Calculated properties

When a neutral platinum-on-phosphorus antisite in K$_{4}$PtP$_{2}$ (R-3m, no. 166) (supercell size: 28 atoms, reference: pure elements) is calculated with r2SCAN+SOC, the defect formation energy is 1.95 eV. When a cobalt dopant on an osmium site in Li$_{4}$OsH$_{6}$ (R-3c, no. 167) (substitution level 1/4) is calculated with MS1, the net spin moment of the cell is 1 μB and the largest spin moment on one atom is 0.702 μB. When a (100) slab of V$_{6}$Mo (roughly 9 Å in thickness, a {332} face of the cubic parent, outermost vanadium substituted with niobium) is calculated with PBEsol, the mean distance to the nearest neighbour is 2.518 Å, the height between the outermost atoms is 8.036 Å and the distance from a replaced site to the nearest atom of the rest of the film is 2.512 Å. We ran r2SCAN on a rhenium dopant on a platinum site in A15 Cr$_{3}$Pt (with 12.5% rhenium) and found that its density of states within about 0.4 eV of the Fermi level is 1.246 states/eV per atom.